BaScCuSe3 (P2_1/m) was studied in DFT (PBEsol), where its formation energy equals -1.51 eV/atom. VAgAl2 (P4/mmm) was studied in DFT (PBEsol), where its elastic Debye temperature equals 420.7 K. A neutral S interstitial in SnPtS2Te2 (Pm) (24-atom cell) was studied in r²SCAN+D3(BJ), where its largest shift of a host atom equals 0.664 Å. Within PET-OMAD-S (machine-learned potential), a neutral missing S atom (site 8 of 8) in ZrWMo2S8 (P3m1) (36-atom cell, from the pure elements) (remark: doubtful: it includes the strain energy of another functional's geometry) is found to have a formation energy of 2.41 eV. The (10-11) surface of V2WMo2 (R-3m) (7.2 Å film) was studied in r²SCAN+rVV10, where its density of states within about 0.2 eV of the Fermi level equals 1.018 states/eV per atom. Within DFT (r2SCAN), Ru at the Ir position in Ti2IrSi2 (C2/m) (1 in 6) is found to have a lattice constant a of 9.711 Å, a lattice constant b of 3.869 Å, a lattice constant c of 8.991 Å, a mean distance from the doped site to its 4 nearest neighbours of 2.344 Å and a change in volume per atom of -0.035 %. an ordered W0.6Mo0.4Ge0.4Si1.6(001) slab (C2/m) (11.4 Å film) was studied in DFT (LDA), where its density of states within about 0.2 eV of the Fermi level equals 0.504 states/eV per atom. When undoped Cu2CdSnS4 (tetragonal, I-42m) is measured, the band gap is 1.39 eV. Within SCAN, Ca at the Cu position in stannite CCdTS (12.5% Ca) is found to have a computed widest gap near the Fermi level of 0.570 eV and a computed gap between filled and empty levels of 0.000 eV. Within DFT (PBEsol), Fe substituting for Pt in L12 TiPt3 (Pm-3m) (1 in 24) is found to have a substitution energy of 0.58 eV. Experimentally, Fe2Si (phase not stated) has a formation enthalpy of -77.9 kJ/mol. diiron silicide (P-62m) was studied in PET-OMat-S (machine-learned potential), where its formation energy equals -0.32 eV/atom. Within DFT (r2SCAN), Nb7ReRh8 (I4/mmm) (middle pair) is found to have a lattice constant a of 8.002 Å, a lattice constant c of 15.45 Å and a shortest distance between the two Re atoms of 3.979 Å. a MgPt2Ni(100) slab (I4/mmm) (5.9 Å film) was studied in DFT (PBEsol), where its surface energy equals 1.94 J/m2. A neutral Cu vacancy in NbCuAl2 (P4/mmm) (32-atom cell, from the pure elements) was studied in PET-OMAD-S (machine-learned potential), where its formation energy equals 1.54 eV. Within r²SCAN+D3(BJ), a nanosheet of InGaSe3 (C2/m) (1 layer) is found to have an electron affinity of 4.81 eV. an Y2Zr2N3(001) slab (C2/m) (5.5 Å film) was studied in DFT (LDA), where its work function equals 3.68 eV. a HfMoGe(100) slab (Pnma) (3.5 Å film) was studied in HSE12s, where its density of states within about 0.2 eV of the Fermi level equals 0.662 states/eV per atom.